{"compound": "zirconium vanadium selenide ZrVSe4", "space_group": "P2/m, #10", "method": "r2SCAN+rVV10", "formation energy [eV per atom]": -1.16}
{"compound": "calcium iron silicide CaFeSi2", "space_group": "Cmcm, #63", "method": "GGA-PBEsol", "formation energy [eV per atom]": -0.44}
{"compound": "MoIrCo intermetallic", "space_group": "P2_1/m, #11", "method": "AM05", "remark": "doubtful: it includes the strain energy of another functional's geometry", "formation energy [eV per atom]": -0.19}
{"compound": "barium zinc germanide Ba3Zn2Ge2", "space_group": "Immm, #71", "method": "DFT-LDA", "formation energy [eV per atom]": -0.49}
{"compound": "Ba2Au3Se2Te2", "space_group": "I4/mmm, #139", "method": "MS-B86bl", "remark": "doubtful: it includes the strain energy of another functional's geometry", "formation energy [eV per atom]": -0.73}
{"compound": "hafnium tin oxide HfSnO4", "space_group": "P-4m2, #115", "method": "MS2", "remark": "doubtful: it includes the strain energy of another functional's geometry", "formation energy [eV per atom]": -2.55}
{"compound": "CoZnAl2 intermetallic", "space_group": "Cmcm, #63", "method": "GGA-PBEsol", "formation energy [eV per atom]": -0.25}
{"compound": "Sn6SSe4Te", "space_group": "P3m1", "method": "GGA-PBEsol", "formation energy [eV per atom]": -0.42}
{"compound": "TaCoNiAl", "space_group": "F-43m", "method": "DFT-LDA", "formation energy [eV per atom]": -0.48}
{"compound": "FeNi2Al3 intermetallic", "space_group": "P4/mmm, #123", "method": "LAK", "remark": "doubtful: it includes the strain energy of another functional's geometry", "formation energy [eV per atom]": -0.39}
{"compound": "TaNb2W4Cu intermetallic", "space_group": "R-3m, #166", "method": "GGA-PBEsol", "formation energy [eV per atom]": 0.11}
{"compound": "Au3NbTe4", "space_group": "Ima2", "method": "r²SCAN", "formation energy [eV per atom]": -0.12}
{"compound": "Mo3Al4 intermetallic", "space_group": "I4/mmm, #139", "method": "r2SCAN+rVV10", "formation energy [eV per atom]": -0.19}
{"compound": "CrSn2 intermetallic", "space_group": "Fddd, #70", "method": "DFT-LDA", "remark": "doubtful: it includes the strain energy of another functional's geometry", "formation energy [eV per atom]": 0.09}
{"compound": "Al5Sb4As", "space_group": "R-3m, #166", "method": "HSE", "formation energy [eV per atom]": -0.03}
{"compound": "thallium manganese chloride Tl3MnCl5", "space_group": "I4/mcm, #140", "method": "DFT-LDA", "remark": "doubtful: it includes the strain energy of another functional's geometry", "formation energy [eV per atom]": -0.99}
{"compound": "Sc3IrCu2Al3 intermetallic", "space_group": "P-62m, #189", "method": "TPSS", "remark": "doubtful: it includes the strain energy of another functional's geometry", "formation energy [eV per atom]": -0.56}
{"compound": "MoNi3 intermetallic", "space_group": "Pmmm, #47", "method": "RPA@r2SCAN", "formation energy [eV per atom]": 0.02}
{"compound": "cesium sodium hafnium selenide Cs2Na2HfSe4", "space_group": "C222, #21", "method": "HSE", "formation energy [eV per atom]": -1.41}
{"compound": "Zr10CrW", "space_group": "P-1", "method": "r²SCAN", "formation energy [eV per atom]": 0.13}
{"compound": "Ta2WZrSe8", "space_group": "P-6m2", "method": "rev-vdW-DF2", "formation energy [eV per atom]": -0.81}
{"compound": "Sc6Sb4SeS", "space_group": "C2, #5", "method": "r²SCAN", "formation energy [eV per atom]": -1.38}
{"compound": "zirconium titanium silicide ZrTiSi", "space_group": "P-62m, #189", "method": "HSE", "formation energy [eV per atom]": -0.89}
{"compound": "CuCo2IO6", "space_group": "R3", "method": "r²SCAN", "formation energy [eV per atom]": -0.69}